First-principles data

Ni₂In [Fd3̄m] by GGA-PBEsol → direction-averaged Drude plasma frequency 4.242 eV, (ρλ)_avg over directions 7.636 10⁻¹⁶ Ω m², Poisson's ratio from the Hill-averaged bulk and shear moduli 0.394, longitudinal wave velocity of the polycrystalline aggregate 4.649 km/s, transverse elastic wave velocity in the polycrystal 1.941 km/s, elastic Debye temperature θ_D 275.0 K
Ba₂LaTaO₆ [C2/m] by MN12-SX → computed direct band gap 5.270 eV